DFT results

Y2Pt4CuSi3 in P-4m2 by r²SCAN → interband ε2 at 0.5 eV 50, interband ε2 at 0.75 eV 49, interband ε2 at 1 eV 32, interband ε2 at 1.25 eV 21, interband ε2 at 1.5 eV 18, interband ε2 at 2 eV 15
Y2MgGa9 in P4/mmm by r²SCAN → interband ε2 at 0.5 eV 109, interband ε2 at 0.75 eV 68, interband ε2 at 1 eV 64, interband ε2 at 1.25 eV 54, interband ε2 at 1.5 eV 49, interband ε2 at 2 eV 33
Mg3Pt4Cu in P4/mmm by r²SCAN → interband ε2 at 0.5 eV 98, interband ε2 at 0.75 eV 37, interband ε2 at 1 eV 19, interband ε2 at 1.25 eV 15, interband ε2 at 1.5 eV 15, interband ε2 at 2 eV 17
Sr2Pt3AuSn4 in P-4m2 by r²SCAN → interband ε2 at 3 eV 5.2, interband ε2 at 5 eV 7.0
Y2ScAl in P4/mmm by r²SCAN → interband ε2 at 3 eV 6.8, interband ε2 at 5 eV 6.5
SrMnC in P4/nmm by r2SCAN+rVV10 → interband ε2 at 0.5 eV 45, interband ε2 at 0.75 eV 22, interband ε2 at 1 eV 21, interband ε2 at 1.25 eV 18, interband ε2 at 1.5 eV 16, interband ε2 at 2 eV 9.8
Ti4ZnSbN2 in P-6m2 by r²SCAN → interband ε2 at 3 eV 10, interband ε2 at 5 eV 12
Zr6In2Al in P-62m by r²SCAN → interband ε2 at 3 eV 12, interband ε2 at 5 eV 6.9
BaCu5In in I-4m2 by r²SCAN → interband ε2 at 0.5 eV 96, interband ε2 at 0.75 eV 60, interband ε2 at 1 eV 35, interband ε2 at 1.25 eV 28, interband ε2 at 1.5 eV 27, interband ε2 at 2 eV 11
LaPdCuIn in R3m by r²SCAN → interband ε2 at 3 eV 11, interband ε2 at 5 eV 7.2
Ba2AgIn4Sn3 in P-4m2 by r²SCAN → interband ε2 at 0.5 eV 59, interband ε2 at 0.75 eV 38, interband ε2 at 1 eV 29, interband ε2 at 1.25 eV 30, interband ε2 at 1.5 eV 31, interband ε2 at 2 eV 21
TlSn2Br6 in C2/m by r2SCAN+rVV10 → interband ε2 at 0.5 eV 0.00, interband ε2 at 0.75 eV 0.00, interband ε2 at 1 eV 0.06, interband ε2 at 1.25 eV 0.29, interband ε2 at 1.5 eV 0.39, interband ε2 at 2 eV 0.48
LaTaN2 in Pnma by r²SCAN → interband ε2 at 3 eV 7.7, interband ε2 at 5 eV 6.4
La2MgPd4Ga3 in P-4m2 by r²SCAN → interband ε2 at 0.5 eV 97, interband ε2 at 0.75 eV 50, interband ε2 at 1 eV 29, interband ε2 at 1.25 eV 19, interband ε2 at 1.5 eV 16, interband ε2 at 2 eV 8.5
CuSbS in Pmn21 by r²SCAN → interband ε2 at 0.5 eV 19, interband ε2 at 0.75 eV 20, interband ε2 at 1 eV 30, interband ε2 at 1.25 eV 29, interband ε2 at 1.5 eV 22, interband ε2 at 2 eV 17
heazlewoodite-type Ni3Se2 by r²SCAN → interband ε2 at 3 eV 6.3, interband ε2 at 5 eV 6.4
Y3NiSn5 in P-62m by r²SCAN → interband ε2 at 0.5 eV 82, interband ε2 at 0.75 eV 40, interband ε2 at 1 eV 29, interband ε2 at 1.25 eV 25, interband ε2 at 1.5 eV 28, interband ε2 at 2 eV 20
Sr2AuZn3Sn4 in P-4m2 by r²SCAN → interband ε2 at 3 eV 17, interband ε2 at 5 eV 4.9
YCu2Se3 in C2/m by r²SCAN → interband ε2 at 0.5 eV 22, interband ε2 at 0.75 eV 7.9, interband ε2 at 1 eV 3.1, interband ε2 at 1.25 eV 2.7, interband ε2 at 1.5 eV 2.3, interband ε2 at 2 eV 1.3
Y2Pt3Zn in P63/mmc by r²SCAN → interband ε2 at 0.5 eV 48, interband ε2 at 0.75 eV 31, interband ε2 at 1 eV 29, interband ε2 at 1.25 eV 24, interband ε2 at 1.5 eV 22, interband ε2 at 2 eV 21
half-Heusler MgCuBi by r²SCAN → interband ε2 at 3 eV 27, interband ε2 at 5 eV 7.3
Sr2Pd4AgIn3 in P-4m2 by r²SCAN → interband ε2 at 3 eV 6.0, interband ε2 at 5 eV 3.6
Sc6AgAu5 in Cmmm by r²SCAN → interband ε2 at 3 eV 7.8, interband ε2 at 5 eV 7.5
BaRh2In5 in Immm by r²SCAN → interband ε2 at 3 eV 8.7, interband ε2 at 5 eV 6.4
Y2PdCu in P4/mmm by r²SCAN → interband ε2 at 0.5 eV 45, interband ε2 at 0.75 eV 32, interband ε2 at 1 eV 17, interband ε2 at 1.25 eV 15, interband ε2 at 1.5 eV 10, interband ε2 at 2 eV 6.7
NiRhIr in I4mm by r²SCAN → interband ε2 at 3 eV 15, interband ε2 at 5 eV 4.9
Au5Sn in R32 by r²SCAN → interband ε2 at 0.5 eV 79, interband ε2 at 0.75 eV 59, interband ε2 at 1 eV 49, interband ε2 at 1.25 eV 39, interband ε2 at 1.5 eV 27, interband ε2 at 2 eV 13
LaCuIn4 in Cmcm by r²SCAN → interband ε2 at 3 eV 14, interband ε2 at 5 eV 5.9
La2Ir3PdAs4 in P-4m2 by r²SCAN → interband ε2 at 3 eV 11, interband ε2 at 5 eV 9.4
Ca2Y2Pd3 in R-3m by r²SCAN → interband ε2 at 3 eV 5.0, interband ε2 at 5 eV 5.9
ZrTiFe in Imma by r²SCAN → interband ε2 at 3 eV 15, interband ε2 at 5 eV 11
TiNiRuZn in Pmmm by r²SCAN → interband ε2 at 0.5 eV 38, interband ε2 at 0.75 eV 30, interband ε2 at 1 eV 37, interband ε2 at 1.25 eV 34, interband ε2 at 1.5 eV 34, interband ε2 at 2 eV 37